{"compound": "WSSe", "space_group": "Cm", "system": "sheet, 3 layers", "method": "rev-vdW-DF2", "remark": "doubtful", "average electron effective mass [m0]": 0.62}
{"compound": "ZrSSe", "space_group": "C2/m", "method": "r2SCAN+D3(BJ)", "average electron effective mass [m0]": 0.63}
{"compound": "Zr2Se3S", "system": "2D sheet", "method": "GFN1-xTB (tight binding)", "average electron effective mass [m0]": 1.46}
{"compound": "Y2ScInN4", "space_group": "C2/m", "method": "r²SCAN", "average electron effective mass [m0]": 0.36}
{"compound": "Ga4SeS3", "space_group": "Cm", "system": "sheet, 3 layers", "method": "PBEsol+D3(BJ)", "average electron effective mass [m0]": 0.18}
{"compound": "Mg2Zn2Si4P5N3", "space_group": "P1", "method": "PBE", "average electron effective mass [m0]": 0.28}
{"compound": "alpha-PtO2", "space_group": "P-3m1", "method": "LDA (VWN)", "average electron effective mass [m0]": 0.87}
{"compound": "Cd4MgZn3Te8", "space_group": "I-4m2", "method": "PBEsol", "average electron effective mass [m0]": 0.08}